formula & space group & case & theory & remark & result \\
\hline
monoclinic zirconium(IV) oxide & No. 14 & Cr dopant on a Zr site, charge state -1, total spin 3/2, approximate point group C1 & r2SCAN on HSE06 geometries & - & sum of Cr atomic spin populations 2.85 electrons; sum of O atomic spin populations 0.12 electrons; sum of Zr atomic spin populations 0.04 electrons \\
zinc-blende SiGe & - & Cr dopant on a Si site, ordered alloy, paramagnetic S = 3/2 centre, net charge -1, ~C3v & r2SCAN on HSE06 geometries & may be spin-contaminated & sum of Cr atomic spin populations 3.47 electrons; sum of Ge atomic spin populations -0.41 electrons; sum of Si atomic spin populations -0.06 electrons \\